compound & space group & case & theory & intragranular κ$_{lat}$ along the a axis (grain size 100 nm) [W m-1 K-1] & b-axis κ$_{ph}$ within one 100 nm crystallite [W m-1 K-1] & lattice thermal conductivity along the c axis within a single 100 nm grain [W m-1 K-1] \\
\hline
Ba$_{3}$MnTa$_{2}$O$_{9}$ & P$\bar{3}$m1 & T = 300 K & r2SCAN+U & 3.6 & 3.6 & 2.9 \\